Computed values

TaHfC2(001) slab in P4/nmm, 9.0 Å film | r²SCAN | surface energy: 1.82 J/m²
Ti6CSb2(111) slab in Fm-3m, 4.8 Å film | GGA-PBEsol | surface energy: 1.56 J/m²
W4VGe2Si8 in Fmm2, neutral vanadium-on-Ge antisite, 45-atom cell, from the pure elements | GGA-PBEsol | defect formation energy: 0.91 eV
MnSn2Te4(100) slab in C2/m, 13.5 Å film | HSE | net moment: 0.62 μB per atom